1. triclinic TaZr2Se6 (P-1), arsenic substitutional on selenium (next to 2 Ta and 1 Zr), 1 out of 24: rVV10 substitution energy 1.14 eV
2. trigonal CoRh (P-3m1): PET-OMat-S (machine-learned potential) elastic constant C44 97.44 GPa, Poisson's ratio (Hill average) 0.272, longitudinal speed of sound in a polycrystal 5.907 km/s, transverse speed of sound in a polycrystal 3.306 km/s, elastic Debye temperature 469.6 K
3. orthorhombic BiCu6SbSe8 (Amm2): DFT (PBEsol) calculated band gap 0.00 eV
4. Pt2Au3Ag2 (C2/m), (001) surface, 17.0 Å film: DFT (PBEsol) work function 4.96 eV
5. tetragonal spinel Cr2CuO4, nickel substitutional on copper, 1 out of 4: HSE06 hybrid DFT (remark: doubtful) net spin moment of the cell 23 μB, largest spin moment on one atom 2.878 μB
6. trigonal NiTi3Zr3Sb2 (P31m): DFT-LDA density of states within about 0.4 eV of the Fermi level 1.059 states/eV per atom
7. monoclinic Al2Ga3InAs6 (C2), thallium substitutional on gallium (site 1 of 2), 1 out of 12: MACE-MPA-0 (machine-learned potential) substitution energy 1.08 eV
8. orthorhombic Sc7Ge2Te2 (Imm2), (010) surface plane, d_slab = 20.6 Å: HSE06 hybrid DFT work function 3.70 eV
9. Zr3Ir2NiZn2Ga (Cm), Hf substituting for Zr (site 1 of 2), 1 in 9: TPSS density of states within about 0.4 eV of the Fermi level 0.640 states/eV per atom
10. BaPd8P2 (C2/m), (001) surface, 7.5 Å film: r2SCAN meta-GGA surface energy 1.25 J/m2
11. orthorhombic Al2GaPdLa (Imm2), (100) surface plane, d_slab = 8.6 Å: r2SCAN meta-GGA work function 3.86 eV
12. rhombohedral Al7NiRu6 (R-3), germanium substitutional on aluminum (next to 1 Ni and 7 Ru), 1 out of 14: HSE06 hybrid DFT substitution energy 0.34 eV
13. triclinic H6CdI2C2N2O2 (P-1), silicon substitutional on carbon, 1 out of 4: HSE06+D3(BJ) calculated widest gap near the Fermi level 4.234 eV, calculated gap between filled and empty levels 4.234 eV
14. VCoGe (F-43m), neutral V-on-Co antisite, 24-atom cell: GW (G0W0 from r2SCAN) calculated widest gap near the Fermi level 0.231 eV, calculated gap between filled and empty levels 0.231 eV
15. tetragonal VTa2C2Si (I4mm), neutral antisite silicon on the tantalum sublattice (5-fold site), relative to the pure elements, supercell of 30 atoms: MACE-MPA-0 (machine-learned potential) defect formation energy 3.12 eV
16. tetragonal MnPdCaGe2 (I-4m2), (100) surface plane, d_slab = 8.3 Å: r2SCAN+rVV10 work function 4.12 eV
17. orthorhombic GaPd2Ba (Pmmn), (010) surface plane, d_slab = 13.9 Å: HSE06 hybrid DFT (remark: doubtful: it includes the strain energy of another functional's geometry) surface energy 0.90 J/m2
18. trigonal ordered Si0.5Ge0.125Sn0.375 (P3m1), neutral antisite germanium on the silicon sublattice (site 2 of 4), calculated in a cell of 32 atoms: r2SCAN meta-GGA density of states within about 0.4 eV of the Fermi level 0.066 states/eV per atom
19. Fe4Ir4Mn4Al3Ga (P-43m): DFT (PBEsol) density of states within about 0.4 eV of the Fermi level 0.964 states/eV per atom, spin polarisation near the Fermi level -13.99 %, largest spin moment on one atom 2.780 μB, magnetocrystalline anisotropy (positive for an easy axis) 0.000 meV/atom, magnetocrystalline anisotropy per volume (positive for an easy axis) 0.000 MJ/m³, orbital moment of the most magnetic element 0.054 μB
20. trigonal Zn2Ni2Ca3Sb4 (P-3m1), aluminum substitutional on zinc, 1 out of 6: optPBE-vdW (remark: doubtful: it includes the strain energy of another functional's geometry) substitution energy -0.21 eV
21. Ba2SrV2O8 (R-3m), neutral O vacancy (2-fold site), 26-atom cell: HSE06 hybrid DFT (remark: doubtful: the cell's symmetry or starting geometry may have kept it from a lower structure) mean outward shift of the defect site's first shell of neighbours 0.128 Å, largest shift of a host atom 0.128 Å
22. tetragonal ordered Cd0.8Zn0.2S0.8Te0.2 (I-4m2): r2SCAN+SOC mean electron mass 0.13 m_e
23. monoclinic ordered W0.6875Mo0.3125 (Pm), neutral molybdenum vacancy (site 3 of 4), 32-atom supercell, W-rich conditions: r2SCAN meta-GGA defect formation energy 3.59 eV
24. tetragonal RhRuBaP2 (I-4m2): DFT (PBEsol) volume 19.3 Å³/atom